Calculated properties

| compound | method | remark | result |
|---|---|---|---|
| cyclo[CCHCH(O)CHCHCH]* → CHCCHCHCHCHO* on Ru(0001) | harmonic transition-state theory on r2SCAN+rVV10//rev-vdW-DF2 | the same calculation in rev-vdW-DF2 missed its lab check on barriers | log10(k_1/s⁻¹), forward step, T = 200 °C 4.9; log10(k_1/s⁻¹), forward step, T = 300 °C 6.4; log10(k_1/s⁻¹), forward step, T = 400 °C 7.6; log10 of the reverse rate constant in s⁻¹ at 300 °C -1.9 |
| Mo(CH2CHCH2)(CO)2* fragmentation step giving Mo(CO)2* + CH2CHCH2* on an Mo(110) slab | harmonic transition-state theory on RPBE//rev-vdW-DF2 | the barrier may be too low, as DFT didn't follow the whole path | log10(k_1/s⁻¹), forward step, T = 200 °C 4.3; log10(k_1/s⁻¹), forward step, T = 300 °C 5.8; log10(k_1/s⁻¹), forward step, T = 400 °C 6.9; log10(k_rev/s⁻¹) at 300 °C, per site at unit coverages 4.0 |